Calculated properties

compound, symmetry, system, functional, result, measured
GeTe, P63/mmc, -, PBEsol, density 6.387 g/cc; average distance from each atom to its closest neighbor 2.967 Å; lattice parameter along the a axis 4.088 Å; lattice constant c 7.193 Å; shortest distance between germanium and a neighbouring atom 2.967 Å, GeTe (R3m): density 6.19 g/cm³ (298 K)
C14 Laves phase Mg2Ba, -, -, PBEsol, density 3.181 g/cc; average distance from each atom to its closest neighbor 3.376 Å; lattice parameter along the a axis 6.553 Å; lattice constant c 10.44 Å; average of the 16 shortest interatomic distances from the Ba site 3.859 Å, "a = 6.64, c = 10.66 Å (C14)"
Mn2PBr, Cm, -, PBE, density 4.590 g/cc; average distance from each atom to its closest neighbor 2.399 Å; lattice parameter along the a axis 6.803 Å; lattice parameter b 3.629 Å; lattice constant c 6.492 Å; lattice angle β of the conventional cell 94.72 degrees, -
InCsS2, No. 140, -, r2SCAN, density 4.220 g/cc; average distance from each atom to its closest neighbor 2.752 Å; lattice parameter along the a axis 8.407 Å; lattice constant c 6.945 Å; average of the 10 shortest interatomic distances from the Cs site 3.600 Å, -
Bi8AuSb, No. 21, -, PBE, density 10.21 g/cc; average distance from each atom to its closest neighbor 3.077 Å; lattice parameter along the a axis 6.868 Å; lattice parameter b 13.40 Å; lattice constant c 7.034 Å; average of the 6 shortest interatomic distances from the Bi site 3.295 Å, -
rock-salt GeSe, Fm-3m, -, PBEsol, density 5.856 g/cc; average distance from each atom to its closest neighbor 2.780 Å; lattice parameter along the a axis 5.561 Å; average of the 6 shortest interatomic distances from the Se site 2.780 Å, "a = 5.73 Å (high-temperature cubic B1); GeSe (orthorhombic, Pnma): density 5.6 g/cm³ (298 K)"
Nb3TiO8, Cmmm, -, r2SCAN, density 5.489 g/cc; average distance from each atom to its closest neighbor 1.985 Å; lattice parameter along the a axis 6.747 Å; lattice parameter b 6.867 Å; lattice constant c 5.936 Å; average of the 6 shortest interatomic distances from the Ti site 1.988 Å, -
Mg5In, R32, -, r2SCAN, density 2.926 g/cc; average distance from each atom to its closest neighbor 3.144 Å; lattice parameter along the a axis 5.448 Å; lattice constant c 15.65 Å; average of the 12 shortest interatomic distances from the In site 3.162 Å, -
PbHfSr2O6, No. 123, -, PBE, density 7.331 g/cc; average distance from each atom to its closest neighbor 2.254 Å; lattice parameter along the a axis 4.210 Å; lattice constant c 8.397 Å; average of the 6 shortest interatomic distances from the Pb site 2.123 Å, -
Al2Te3, No. 167, -, PBEsol, density 5.494 g/cc; average distance from each atom to its closest neighbor 2.748 Å; lattice parameter along the a axis 6.969 Å; lattice constant c 18.83 Å; average of the 4 shortest interatomic distances from the Te site 2.783 Å, "Al2Te3 (disordered-vacancy wurtzite type, P63mc): density 4.54 g/cm³"
cubic NbKO3, -, (001) plane strained biaxially by -2%, PBEsol, density 4.875 g/cc; average distance from each atom to its closest neighbor 2.126 Å; shortest Nb–neighbor distance in the first coordination shell 1.953 Å; longest center-to-vertex distance in the Nb coordination polyhedron 2.009 Å; strain along the (001) plane normal 0.782 %, "unstrained NbKO3 (cubic perovskite, Pm-3m): density 4.634 g/cm³ (calculated from crystal structure)"
A-type Y2O3, No. 164, -, PBEsol, density 5.659 g/cc; average distance from each atom to its closest neighbor 2.257 Å; lattice parameter along the a axis 3.637 Å; lattice constant c 5.785 Å; average of the 7 shortest interatomic distances from the Y site 2.356 Å, "Y2O3 (cubic, Mn2O3 type, Ia-3): density 5.01 g/cm³ (X-ray cell dimensions)"
PdCo3B2, No. 42, ferromagnetic (100) planes stacked antiferromagnetically, PBEsol, density 9.205 g/cc; average distance from each atom to its closest neighbor 2.135 Å, -
CsPbI2Br, Pmmm, started as P21/m, PBEsol, density 5.110 g/cc; average distance from each atom to its closest neighbor 3.277 Å; lattice parameter along the a axis 4.538 Å; lattice parameter b 5.821 Å; lattice constant c 8.290 Å; shortest distance between lead and a neighbouring atom 2.910 Å, -
AlIn2NAs2, No. 44, -, PBE, density 5.321 g/cc; average distance from each atom to its closest neighbor 2.352 Å; lattice parameter along the a axis 3.849 Å; lattice parameter b 4.093 Å; lattice constant c 16.66 Å; average of the 4 shortest interatomic distances from the N site 2.191 Å, -
MgAl3, Cmmm, -, PBEsol, density 2.501 g/cc; average distance from each atom to its closest neighbor 2.890 Å; lattice parameter along the a axis 5.780 Å; lattice parameter b 8.256 Å; lattice constant c 2.929 Å; average of the 12 shortest interatomic distances from the Al site 2.913 Å, -